Formula, Space group, Case, Theory, Remark, Result
HfTiN2, C2/m, -, PBE, doubtful: it includes the strain energy of another functional's geometry, formation energy -1.82 eV per atom
Ge3SiO8, C2, "bismuth at the germanium position (site 2 of 2), x_Bi = 16.7%", PBEsol, -, net spin moment of the cell 1 μB; largest spin moment on one atom 0.237 μB